Computed values

two-atom system of uncharged N and Bi in free space, lowest electronic state found, spin-unrestricted
functional: scalar-relativistic r2SCAN
net number of unpaired spins (0.2 Å apart): 2
net number of unpaired spins (0.25 Å apart): 2
net number of unpaired spins (0.3 Å apart): 2
net number of unpaired spins (0.35 Å apart): 2
net number of unpaired spins (0.4 Å apart): 2
net number of unpaired spins (0.45 Å apart): 2

two-atom system of uncharged Be and Pd in free space, lowest electronic state found, spin-unrestricted
functional: scalar-relativistic CCSD(T)
remark: unlike r2SCAN's
net number of unpaired spins (0.2 Å apart): 0.00

two-atom system of uncharged I and W in free space, lowest electronic state found, spin-unrestricted
functional: scalar-relativistic CCSD(T)
remark: unlike r2SCAN's
net number of unpaired spins (1.8 Å apart): 3

two-atom system of uncharged K and As in free space, lowest electronic state found, spin-unrestricted
functional: scalar-relativistic Hartree-Fock
remark: unlike r2SCAN's
net number of unpaired spins (0.8 Å apart): 4